bare (-111) surface of monoclinic ZrO2, C atom (in CF; bonded to F, and to O and Zr of the surface) of reacted CF2 (split into CF (on O and Zr) and F (on Zr)), coverage 0.75 × 10¹⁴ cm⁻² by r2SCAN+rVV10 (remark: other products may be lower) → bond length C-F 1.34 Å, bond length C-O (to the surface) 1.23 Å, bond length C-Zr (to the surface) 2.33 Å, height above the adsorbate-free surface's top heavy atom 0.9 Å